Calculated properties

HSE predicts that the (112) surface plane of LiCaUF8 (lithium calcium uranium fluoride) (I-4, No. 82) (terminated by F over F and F, from the bulk band edges) has a valence band maximum below the vacuum level of 9.46 eV. r²SCAN gives the (01-12) surface of LiCa3OsO6 (R-3c) (ending in half a plane of LiCa over O, from the bulk band edges) a valence band maximum below the vacuum level of 2.76 eV. HSE predicts that the (001) surface of Cs2WS4 (Pnma) (ending in Cs over 2 S, from the bulk band edges) has a valence band maximum below the vacuum level of 5.54 eV. HSE predicts that the monoclinic Sr2SiO4 (001) surface (terminated by Sr over O, from the bulk band edges) has a valence band maximum below the vacuum level of 5.20 eV. r²SCAN gives the (110) surface plane of CaAl4O7 (calcium aluminum oxide) (C2/c, No. 15) (terminated by O over Al, a half layer of O and Al, from the bulk band edges) a valence band maximum below the vacuum level of 8.86 eV. r²SCAN gives the mullite-type Bi2Al4O9 (021) surface (terminated by O over AlO, from the bulk band edges) a valence band maximum below the vacuum level of 6.47 eV. r2SCAN+U predicts that the (10-1) surface plane of IrV3O9 (iridium vanadium oxide) (C2/c, No. 15) (terminated by O over O, from the bulk band edges) has a valence band maximum below the vacuum level of 7.06 eV. r²SCAN predicts that the (010) surface plane of PbTi2O6 (lead titanium oxide) (C2/m, No. 12) (terminated by PbTi2O6 over PbTi2O6, from the bulk band edges) has a valence band maximum below the vacuum level of 7.28 eV. HSE predicts that the CuGa3As2Se2 (114) surface (P-4m2, No. 115) (terminated by CuGa3As2Se2 over CuGa3As2Se2, from the bulk band edges) has a valence band maximum below the vacuum level of 5.28 eV. r²SCAN predicts that the kappa-AlF3 (310) surface (terminated by AlF3 over 2 F, from the bulk band edges) has a valence band maximum below the vacuum level of 10.67 eV. r²SCAN gives the (110) surface of HgBeS2 (Pna21) (ending in HgS over HgS, from the bulk band edges) a valence band maximum below the vacuum level of 6.03 eV. r²SCAN gives the (100) surface plane of MgSc2O4 (magnesium scandium oxide) (Fd-3m, No. 227) (terminated by a half layer of Mg over Sc2O4, from the bulk band edges) a valence band maximum below the vacuum level of 6.17 eV. HSE predicts that the (10-11) surface plane of Ag2PtF6 (silver platinum fluoride) (R-3, No. 148) (terminated by F over Ag, from the bulk band edges) has a valence band maximum below the vacuum level of 8.06 eV. HSE predicts that the (010) surface plane of CsEuBr3 (cesium europium bromide) (Pnma, No. 62) (terminated by Br over Eu, from the bulk band edges) has a valence band maximum below the vacuum level of 4.74 eV. HSE predicts that the Bi4(P2Se6)3 (001) surface (P-1, No. 2) (terminated by Se over Se and 3 Se, from the bulk band edges) has a valence band maximum below the vacuum level of 6.11 eV. r²SCAN predicts that the La(H2PO2)3 (001) surface (P-1, No. 2) (terminated by O over H2P and H, from the bulk band edges) has a valence band maximum below the vacuum level of 7.34 eV. HSE predicts that the scheelite SrWO4 (101) surface (terminated by Sr over O, from the bulk band edges) has a valence band maximum below the vacuum level of 6.83 eV. r2SCAN+rVV10 predicts that the (001) surface plane of Ag2MgSnSe4 (silver magnesium tin selenide) (I-42m, No. 121) (terminated by a half layer of Ag over 2 Se, from the bulk band edges) has a valence band maximum below the vacuum level of 5.25 eV. r2SCAN+U predicts that the Ni(VO)2(PO4)2 (010) surface (P21/c, No. 14) (terminated by O over V, from the bulk band edges) has a valence band maximum below the vacuum level of 7.95 eV. HSE gives the (101) surface plane of Ca3As4 (calcium arsenide) (Fdd2, No. 43) (terminated by As over As and 2 Ca, from the bulk band edges) a valence band maximum below the vacuum level of 4.11 eV. r²SCAN predicts that the (101) surface of AgMg2InS4 (I-42m) (ending in half a plane of Ag over S, from the bulk band edges) has a valence band maximum below the vacuum level of 6.26 eV. HSE gives the (100) surface plane of LaScF6 (lanthanum scandium fluoride) (Fm-3m, No. 225) (terminated by F over LaScF4, from the bulk band edges) a valence band maximum below the vacuum level of 11.24 eV. HSE predicts that the C8HN4O2Rb (100) surface (P21/c, No. 14) (terminated by OH over RbCN2, from the bulk band edges) has a valence band maximum below the vacuum level of 5.88 eV. HSE predicts that the Ca2GeB2O7 (201) surface (P-421m, No. 113) (terminated by O over O, O and B, from the bulk band edges) has a valence band maximum below the vacuum level of 7.02 eV.